Calculated properties

Formula & System & Functional & Remark & Result \\
\hline
transition state for diffusion of F into the Si/Ti-terminated C54-TiSi2(131) surface & axes a < b < c, the most weakly bound atom of an adsorbed layer of 5.4 F atoms/nm² (4 per cell), with the others left on the surface, between its most stable site up to 2.15 Å deep and that 2.15 to 4.3 Å deep & rev-vdW-DF2 & the saddle leads to a state with a displaced host atom & perpendicular height of fluorine measured from the outermost atoms of the clean surface -3.27 angstrom; F–Si NN distance 1.74 angstrom; F–Ti NN distance 2.04 angstrom; d(F–F) to the nearest other atom of the adlayer 5.91 angstrom; partial charge on F from Bader analysis -0.98 e \\
Ge(001)-(2×1), bare except at the reaction site & reaction Al(CH3)2* → AlCH3* + CH3* (decomposition of an adsorbed fragment; the group's CH3 moves to a surface Ge atom that is three or more bonds from its site, and its Al atom bonds to a surface Ge atom that is two bonds from its site) at the two atoms of one dimer (Ge-Al(CH3)2 and Ge-CH3), 2.56 nm² surface cell & r2SCAN+rVV10 & - & zero-point correction to the activation barrier 0.01 eV \\
a-Si3N4 surface (4.3 NH2 nm⁻², 4.3 NH nm⁻²) & band of the rock of NH2 bonded to Si (mixed with the motion of the slab's own bonds; the higher in wavenumber of 2 such; one mode per cell) at the reacting site before the step N-H* + HfCl4 → N-HfCl3* + HCl, cell area 1.2 nm² & PBEsol & such values missed their lab check in r2SCAN+rVV10; one small patch, and a learned potential made the glass & ω_harm 934 1/cm \\
B on Si's site with added H near the interface of pseudomorphic Si0.75Ge0.25 on Si(001) & 0.7 Å into the Si0.75Ge0.25 from interface 1 & HISS & one site in one model; one charge is only metastable; the passivant doesn't stay bonded at the defect; the same calculation in HSE06 missed its lab check & (0/-1) charge transition level above the VBM of Si0.75Ge0.25 2.11 eV; (0/-2) charge transition level above the VBM of Si0.75Ge0.25 1.40 eV \\